- InGeGaTe3 (I4mm), +2% biaxial strain in the (100) plane: PET-OMat-S (machine-learned potential) lowest optical phonon at the zone centre (negative if imaginary) -71.64 cm⁻¹
- In5P2As3 (C2): GFN1-xTB (tight binding) lowest optical phonon at the zone centre (negative if imaginary) 44.58 cm⁻¹
- BaScCu2Si2 (P-3m1): PBEsol lowest optical phonon at the zone centre (negative if imaginary) 76.97 cm⁻¹, resistivity from phonons at 300 K (in the basal plane) 24.87 μΩ cm, resistivity from phonons at 300 K (along c) 62.91 μΩ cm, electron-phonon coupling constant λ 0.331, electrons' mean free path at 300 K 8.932 nm
- KRbNaBiF6 (F-43m), on the lattice of KRbNaInF6: PBEsol+D3(BJ)-ATM lowest optical phonon at the zone centre (negative if imaginary) -118.5 cm⁻¹
- Sc6GaN7 (R-3): r²SCAN lowest optical phonon at the zone centre (negative if imaginary) 127.3 cm⁻¹, mean lattice thermal conductivity at 300 K 6.594 W/(m K), lattice thermal conductivity across the c axis at 300 K 6.463 W/(m K), lattice thermal conductivity along the c axis at 300 K 6.858 W/(m K), mean lattice thermal conductivity at 300 K with a single isotope of each element 6.601 W/(m K)
- Al2NP (Pmc2_1), at 4 GPa: PBEsol lowest optical phonon at the zone centre (negative if imaginary) 123.3 cm⁻¹, mean lattice thermal conductivity at 300 K 51.91 W/(m K), mean lattice thermal conductivity at 300 K with a single isotope of each element 51.92 W/(m K)
- InAl4P3As2 (Imm2): PBEsol lowest optical phonon at the zone centre (negative if imaginary) 65.11 cm⁻¹, mean electronic relative permittivity 9.267, long-wavelength refractive index (mean over directions) 3.044
- BeCu2SnSeS3 (P1), at 5 GPa: PET-MAD-S 1.6 (machine-learned potential) lowest optical phonon at the zone centre (negative if imaginary) 65.93 cm⁻¹